Calculated properties

We ran r2SCAN on Ta4WTi2C7 (Cm) (-0.8% biaxial strain in the (001) plane) and found that its energy relative to the unstrained structure is 3.013 meV atom⁻¹ and its average in-plane stress (tensile positive) is -5.466 GPa.

We ran MACE-MPA-0+D3(BJ) (machine-learned potential) on InAlPSb (R3m) (+2% [11-20] uniaxial strain, lateral dimensions fixed) and found that its energy relative to the unstrained structure is 3.513 meV atom⁻¹ and its σ_uniaxial (tensile > 0) is 2.043 GPa.

When Sn4S7Se (Cm) (-1% uniaxial strain along [001]) is calculated with PET-OMat-S+D3(BJ) (machine-learned potential), the energy relative to the unstrained structure is 0.815 meV atom⁻¹ and the σ_uniaxial (tensile > 0) is -1.113 GPa.

We ran Stillinger-Weber (force field) on CdZnSSe (P3m1) ((0001) biaxial strain, ε_∥ = +2.4%, ε_⊥ = 0) and found that its energy relative to the unstrained structure is 13.61 meV atom⁻¹ and its average in-plane stress (tensile positive) is 3.682 GPa.

When Fe2RhCo (P4/mmm) (shear strain of +2.25% between the [100] and [001] directions) is calculated with PET-OMat-S (machine-learned potential), the energy relative to the unstrained structure is 2.101 meV atom⁻¹ and the tangential stress is 2.401 GPa.

We ran PBEsol on K2Zn6O7 (P42/mnm) (-0.8% (001) biaxial strain) and found that its energy relative to the unstrained structure is 0.869 meV atom⁻¹ and its average in-plane stress (tensile positive) is -1.163 GPa.

When SiSn (Pmma) (-1.6% (001) biaxial strain) is calculated with LDA, the energy relative to the unstrained structure is 4.109 meV atom⁻¹ and the average in-plane stress (tensile positive) is -1.717 GPa.

We ran SevenNet-l3i5+D3(BJ) (machine-learned potential) on In2GaAlO6 (Cm) (-1% (001) biaxial strain) and found that its energy relative to the unstrained structure is 1.796 meV atom⁻¹ and its average in-plane stress (tensile positive) is -2.435 GPa.

We ran rigid-ion Morse (force field) on ZrGeO4 (Pmn21) (+3% biaxial strain in the (100) plane, other dimensions held) and found that its energy relative to the unstrained structure is 35.87 meV atom⁻¹ and its average in-plane stress (tensile positive) is 15.93 GPa.

When a 2D sheet of ZrTiSe4 (in-plane strain: +1.6%, biaxial) is calculated with r2SCAN, the energy relative to the unstrained structure is 5.194 meV atom⁻¹ and the average in-plane stress (tensile positive) is 1.291 N/m.

We ran PET-OMat-S+D3(BJ) (machine-learned potential) on Ga2InN3 (P-3m1) (+2% uniaxial strain along [11-20], other dimensions held) and found that its energy relative to the unstrained structure is 4.770 meV atom⁻¹ and its σ_uniaxial (tensile > 0) is 6.862 GPa.

We ran Stillinger-Weber (force field) on a 2D sheet of W2Se3Te (in-plane strain: +3.2%, biaxial) and found that its energy relative to the unstrained structure is 27.30 meV atom⁻¹ and its average in-plane stress (tensile positive) is 3.954 N/m.